DFT results

transition-state theory on optB88-vdW//r2SCAN+rVV10 predicts that the reaction O-H* + Ru(EtCp)2 → O-Ru(EtCp)* + EtCpH (Ru(EtCp)2 = bis(ethylcyclopentadienyl)ruthenium) at a full inhibitor layer of CF3COOH (bound by CF3COOH + OH* → C2O2F3* + H2O; 3.4 per nm²), less one molecule per cell, on amorphous SiO2 surface bearing 4.1 OH groups per nm² (1.45 nm² surface unit cell, gas-phase pressure of 10 Pa) (remark: not checked against measurements; one patch of a glass that a learned potential made; the separated products may be too high; the slab has a lower form; with estimated vibrations) has an EA (Arrhenius) for volatile product desorption at 250 °C of 0.94 eV and a base-10 logarithm of the product desorption rate constant in s⁻¹ at 250 °C of 8.7.
transition-state theory on optB88-vdW//r2SCAN+rVV10 predicts that the reaction Mo(C6H6)2 → Mo(C6H6)* + C6H6 on amorphous Si3N4 with 4.3 NH2 and 4.3 NH per 100 Å² of surface (1.16 nm² surface unit cell, gas-phase pressure of 10 Pa) (remark: not checked against measurements; its edge-sharing tetrahedra may be unusually reactive; one patch of a glass that a learned potential made; the slab has a lower form) has an EA (Arrhenius) for volatile product desorption at 250 °C of 0.50 eV and a base-10 logarithm of the product desorption rate constant in s⁻¹ at 250 °C of 10.4.
transition-state theory on rev-vdW-DF2//r2SCAN+rVV10 predicts that the reaction OH* + BuPO3H2 → O2P(OH)Bu* + H2O (BuPO3H2 = butylphosphonic acid) on amorphous HfO2 surface bearing 6.7 OH groups per nm² (1.19 nm² surface unit cell, gas-phase pressure of 10 Pa) (remark: not checked against measurements; one patch of a glass that a learned potential made; with estimated vibrations) has an EA (Arrhenius) for volatile product desorption at 250 °C of 0.44 eV and a base-10 logarithm of the product desorption rate constant in s⁻¹ at 250 °C of 12.7.
transition-state theory on rev-vdW-DF2//r2SCAN+rVV10 gives the reaction BuPO3H2* → BuPO3H2 at a full inhibitor layer of butylphosphonic acid (bound by BuPO3H2 + OH* → PC4H10O3* + H2O; 3.4 per nm²) on amorphous TiO2 with 4.1 OH per nm² (1.46 nm² cell) (remark: r2SCAN+rVV10 missed its lab check on layers' densities and losses; one patch of a glass that a learned potential made; with estimated vibrations) an EA (Arrhenius) for volatile product desorption at 250 °C of 1.32 eV and a base-10 logarithm of the product desorption rate constant in s⁻¹ at 250 °C of 6.9.
transition-state theory on r2SCAN+rVV10 gives the reaction Ru(chd)(CO)3 → Ru(chd)(CO)2* + CO (Ru(chd)(CO)3 = tricarbonyl(1,3-cyclohexadiene)ruthenium) on amorphous Al2O3 surface bearing 7.2 OH groups per nm² (1.11 nm² surface unit cell, gas-phase pressure of 10 Pa) (remark: not checked against measurements; one patch of a glass that a learned potential made; other bonds change too; the slab has a lower form) an EA (Arrhenius) for volatile product desorption at 250 °C of 0.18 eV, a log10 of the attempt frequency for desorption of the volatile product in s⁻¹ at 250 °C of 14.2 and a base-10 logarithm of the product desorption rate constant in s⁻¹ at 250 °C of 12.5.
transition-state theory on rev-vdW-DF2//r2SCAN+rVV10 gives the reaction Ru(PhEt)(Et-chd) → Ru(PhEt)* + Et-chd (Ru(PhEt)(Et-chd) = (1-ethyl-1,4-cyclohexadiene)(ethylbenzene)ruthenium) on hydroxylated monoclinic ZrO2(-111) with 4.5 bridging OH nm⁻² (1.33 nm² surface unit cell, gas-phase pressure of 10 Pa) (remark: not checked against measurements; a structure isn't fully relaxed; with estimated vibrations) an EA (Arrhenius) for volatile product desorption at 250 °C of 0.43 eV and a base-10 logarithm of the product desorption rate constant in s⁻¹ at 250 °C of 10.6.
transition-state theory on HSE06-D3(BJ)//r2SCAN+rVV10 gives the reaction Ru(tmm)(CO)3 → Ru(tmm)(CO)2* + CO (Ru(tmm)(CO)3 = tricarbonyl(trimethylenemethane)ruthenium) on amorphous Ta2O5 with 4.7 OH per nm² (1.27 nm² cell, gas at 10 Pa) (remark: not checked against measurements; one patch of a glass that a learned potential made; the slab has a lower form) an EA (Arrhenius) for volatile product desorption at 250 °C of 0.21 eV and a base-10 logarithm of the product desorption rate constant in s⁻¹ at 250 °C of 12.3.